First-principles data

HfOs [Pm-3m, #221], hole carriers; HSE06 + spin-orbit coupling; Seebeck coefficient (1e+18 cm⁻³ doping, 900 K): 18 uV/K; Seebeck coefficient (1e+19 cm⁻³ doping, 900 K): 18 uV/K; Seebeck coefficient (1e+20 cm⁻³ doping, 900 K): 18 uV/K; Seebeck coefficient (1e+21 cm⁻³ doping, 900 K): 23 uV/K
In$_2$AsP [P-4m2, #115]; r2SCAN + spin-orbit coupling (remark: The undoped crystal's own electrons and holes change the coefficient by 10 μV/K or more up to 10¹⁸ per cm³ at 600 K and up to 10¹⁹ at 900 K, and the second set's often at heavier doping and lower temperature too. Those values hang on the gap, and on giving electrons and holes the same relaxation time. r2SCAN usually makes a gap too narrow. HSE06 gives these bands a gap of 0.81 eV); n$_i$(300 K): 7e+13 per cm³; n$_i$(600 K): 4e+16 per cm³; n$_i$(900 K): 4.6e+17 per cm³
Zn$_2$Ge$_2$AsP$_3$ [C2, #5], hole carriers; r2SCAN + spin-orbit coupling; Seebeck coefficient (1e+18 cm⁻³ doping, 900 K): 660 uV/K; Seebeck coefficient (1e+19 cm⁻³ doping, 900 K): 464 uV/K; Seebeck coefficient (1e+20 cm⁻³ doping, 900 K): 274 uV/K; Seebeck coefficient (1e+21 cm⁻³ doping, 900 K): 115 uV/K
Ba$_7$Fe(BO$_3$)$_6$ [R-3, #148]; r2SCAN+U; percent expansion of the a axis for 1% volume expansion: 0.43; linear strain along c (%) per 1% increase in volume: 0.13